First-principles data

We ran transition-state theory on rev-vdW-DF2//r2SCAN+rVV10 on CF3C2H4SH adsorbed on clean Cu(111) (lateral cell area: 0.88 nm²) (remark: this method missed its lab check on desorption) and found that its Arrhenius desorption activation energy of the intact molecule at 250 °C is 0.65 eV, its log10 k_des (k_des in s⁻¹) for desorption of the intact molecule at 150 °C is 9.7, its log10 k_des (k_des in s⁻¹) for desorption of the intact molecule at 250 °C is 11.2, its log10 k_des (k_des in s⁻¹) for desorption of the intact molecule at 350 °C is 12.2 and its log10 k_des (k_des in s⁻¹) for desorption of the intact molecule at 450 °C is 12.9. We ran r2SCAN+rVV10 on wurtzite AlN with Mg on 12.5% of the cation sites and Hf on 12.5% of the cation sites, with the dopants filling whole columns along c (stress-free, Al36Mg6Hf6N48 cell, single domain) (remark: not checked against measurements) and found that its piezoelectric coefficient e33 is 2.05 C m⁻², its piezoelectric coefficient e31 is -0.72 C m⁻², its piezoelectric coefficient e15 is -0.27 C m⁻² and its e31,f is -1.55 C m⁻². We ran one-shot HSE06 on r2SCAN+rVV10 orbitals and geometries on a free-standing (-111) film of 5 cation layers cut from monoclinic (P21/c) ZrO2 (with 2 × (O replaced by 2 F) on each face per 44 Å² cell) (remark: not checked against measurements) and found that its surface energy γ (mean of both faces, relative to the crystal and free HF and H2O at 0 K) is -0.31 J m-2, its excess energy over the bulk monoclinic (P21/c) polymorph and free HF and H₂O molecules at 0 K is -86.2 meV per cation, its reaction energy relative to the bare film per O replaced by 2 F, consuming HF and releasing H₂O (negative if favorable) is -1.876 eV and its ionization potential change ΔI compared with the bare slab (bulk valence band top to vacuum level, both faces averaged) is 1.48 eV. When the reaction Mo((CH3)3CN)2(CH3)Cl* + H* → Mo((CH3)3CN)2Cl* + CH4* on Mo(110) is calculated with r2SCAN+rVV10//rev-vdW-DF2 (remark: the same calculation in rev-vdW-DF2 missed its lab check; a ligand is bound by another atom than usual; further bonds break past the saddle), the Ea relative to separately adsorbed reactants is 1.23 eV.